Simulation summary

Calculations on CaCdO2 (space group P4/mmm) with r2SCAN yield an elastic shear modulus of 69 GPa and a modulus of elasticity of 177 GPa.
With r2SCAN+rVV10, we obtain for Li4Ba3As4 (space group Immm) a magnetic moment of 0.00 Bohr magnetons per atom.
Calculations on MnCuGa (space group P63/mmc) with r2SCAN yield a bulk modulus B0 of 113 GPa.
With HSE06+D3, we obtain for PbSnTeSe (space group R3m) an optical permittivity ε_opt of 28.73, a frequency of the softest optical mode at the Brillouin-zone center of 40 cm⁻¹ and a maximum phonon frequency ω_max at Γ (with NAC) of 148 cm⁻¹.
Calculations on LiNiSnO4 (space group Imma) (temperature: 300, mass of: Sn, mass: 47.9) with Boltzmann equation in r2SCAN+U, with Sn's mass set to 47.9 (remark: without scattering by spins) yield a b-axis κL at 300 K (r2SCAN+U, phonon BTE, one element's mass altered) of 8.46 W/(m K) and a c-axis lattice thermal conductivity at 300 K from the Boltzmann transport equation in r2SCAN+U with the atomic mass of one element modified of 8.45 W/(m K).
With r2SCAN, we obtain for Zr2Rh3Pd3 (space group Pmmm) a cell volume per atom of 15.6 Å³/atom.
With HSE06, we obtain for CaPtO3 (space group Cmcm) a computed electronic band gap of 3.11 eV.
Calculations on LiGaS2 (space group Pna21) with r2SCAN yield an average sound velocity vm of 3.20 km s⁻¹, a max. P-wave velocity VP over all directions of 5.63 km s⁻¹, a lowest elastic wave velocity along any direction of 2.57 km s⁻¹, a polycrystalline specific acoustic impedance ρv_L of 15.2 MRayl and a Cahill–Watson–Pohl κL,min at T = 300 K of 0.76 W/(m K).
Calculations on Sc2MgIr3 (space group P-3m1) with r2SCAN yield a formation enthalpy of -0.91 eV atom⁻¹.
Calculations on wolframite-type gallium orthotantalate (space group P2/c) with Boltzmann equation in r2SCAN yield a relative coherence contribution to the lattice thermal conductivity at 300 K (BTE, r2SCAN) of 4.80 %, a max-to-min anisotropy ratio of the phonon thermal conductivity at 300 K from r²SCAN BTE calculations of 1.68, a lattice thermal conductivity along the least conductive direction at 300 K (r2SCAN) of 6.99 W/(m K), a mean relative phonon linewidth at 300 K (BTE, r2SCAN) of 1.84 % and an orientation-averaged phonon thermal conductivity at 300 K from r²SCAN Boltzmann transport calculations of 9.59 W/(m K).
Calculations on CsCu3O2 (space group P-3m1) with r2SCAN (remark: without LO-TO splitting) yield an ω_max(Γ) of 626 cm⁻¹.
With r2SCAN, we obtain for NaGaTe2 (space group I4/mcm) an electronic contribution to the dielectric constant from r2SCAN of 8.06.
Calculations on Ga3O3N (space group R-3m) with HSE06 yield a computed electronic band gap of 3.47 eV.
With Boltzmann equation in the hybrid HSE06, with Nd's mass set to 88.9, we obtain for CaNdYBeO5 (space group Pna21) (temperature: 300, mass of: Nd, mass: 88.9) an average κL at 300 K (HSE06 BTE, one element's mass modified) of 3.85 W/(m K), a largest principal value of the HSE06 BTE lattice thermal conductivity tensor at 300 K after mass substitution on one element of 4.21 W/(m K), a lowest directional κL at 300 K from the HSE06 phonon Boltzmann transport equation with one element's mass modified of 3.36 W/(m K), a phonon thermal conductivity anisotropy (highest/lowest direction) at 300 K from the Boltzmann equation in HSE06, with mass substitution on one element of 1.25, a mean lattice thermal conductivity κl at 300 K from HSE06 Boltzmann transport, with all elements monoisotopic and one assigned a different mass of 3.88 W/(m K) and a mean frequency-normalised phonon broadening at 300 K from HSE06 Boltzmann transport with one element's atomic mass artificially changed of 2.04 %.
Calculations on LaSb3O9 (space group Cmcm) with r2SCAN yield a κL along a at 300 K (BTE, r2SCAN) of 8.89 W/(m K), a lattice thermal conductivity along the b axis at 300 K (BTE, r2SCAN) of 6.85 W/(m K), a κph ∥ c (300 K, BTE, r2SCAN) of 5.21 W/(m K), a phonon mean free path at 50% cumulative lattice thermal conductivity at 300 K (BTE, r2SCAN) of 35.9 nm, an isotopically pure average lattice thermal conductivity at 300 K (r2SCAN, BTE) of 7.00 W/(m K) and a four-phonon (4ph) share of scattering among the phonons responsible for heat transport at 300 K from the Peierls–Boltzmann equation in r2SCAN of 7.0 %.
With r2SCAN's bands fitted to HSE06's (with spin-orbit coupling), we obtain for ottemannite ditin trisulfide (space group Pnma) an Eg of the adopted band structure in HSE06 with spin-orbit interaction of 1.05 eV.
With r2SCANh, we obtain for barium magnesium tantalum oxide (Ba3MgTa2O9) (space group P-3m1) a magnetic moment of 0.00 Bohr magnetons per atom.
Calculations on Nb4Ru (01-18) (space group R-3m) with r2SCAN yield a γ_surf of 2.63 J/m².
Calculations on ScPtCu2 (space group I4/mmm) (spin-orbit: if heavy) with Ziman's formula (on r2SCAN's electron-phonon coupling, with PBEsol's spin-orbit correction) yield a temperature coefficient of the phonon-limited resistivity at 300 K (r2SCAN, with any spin-orbit correction) of 0.361 % per K.
With AMSET (on r2SCAN's bands), we obtain for Cs2GeI2Cl4 (space group I4/mmm) an electron mobility (μe) in the PD of 11.5 cm²/Vs and a hole mobility in the photodiode of 3.1 cm²/Vs.
With r2SCAN, we obtain for Ti3Si4 (space group Cmcm) a magnetic moment of 0.00 Bohr magnetons per atom.
With r2SCAN, we obtain for monoclinic perovskite bismuth scandium oxide a magnetic moment of 0.00 Bohr magnetons per atom.
With r2SCAN, we obtain for PrNiZn (10-10) (space group P-62m) (nonmagnetic calculation) a γ_surf of 1.19 J/m².
Calculations on Pb3GeO8 (space group Immm) with r2SCAN yield a formation enthalpy of -1.11 eV atom⁻¹.
Calculations on Y2Ag3 (space group I4/mmm) with the RPA on formation and cohesion (on r2SCAN's orbitals) yield a RPA-calculated E_form of -0.32 eV atom⁻¹ and an E_coh (RPA) of 3.68 eV atom⁻¹.
Calculations on the (111) surface of TcCo2Ga4 (space group P4/mmm) with r2SCAN yield a γ_surf of 1.54 J/m².
With r2SCAN, without spin-orbit coupling, at 300 K, we obtain for BaTe3O7 (space group P21/c) an electron density-of-states effective mass of 4.18 m_e and a hole density-of-states effective mass of 15.71 m_e.
Calculations on CdGaPS (space group Pca21) with r2SCAN yield an average sound velocity vm of 2.98 km s⁻¹, a max. P-wave velocity VP over all directions of 5.52 km s⁻¹, a lowest elastic wave velocity along any direction of 2.41 km s⁻¹, a polycrystalline specific acoustic impedance ρv_L of 22.8 MRayl and a Cahill–Watson–Pohl κL,min at T = 300 K of 0.67 W/(m K).
Calculations on monoclinic dirubidium molybdate (11-1) with r2SCAN yield a γ_surf of 0.25 J/m².
Calculations on Ho5NiPb3 (space group P63/mcm) (wavelength: 300, thickness: 10) with PBEsol, from the optical spectrum yield an intraband plasma frequency of 2.34 eV.
Calculations on calcite-type scandium orthoborate (wavelength: 150, thickness: 2000, diameter: 50, bias: 3, gap: HSE06, bands: semilocal) with a photodiode's simulation (drift-diffusion, with HSE06's gap and AMSET on r2SCAN's bands) yield a photodiode f_3dB of 1.24 GHz, a quantum efficiency at a wavelength of 150 nm of 100 %, a bandwidth-efficiency product of 1.24 GHz and a saturation current density J_sat of 132.2 A/cm².
Calculations on SrAg2Ga (space group Pnma) with r2SCAN, from the Fermi surface yield an average plasma frequency ωp of 2.62 eV.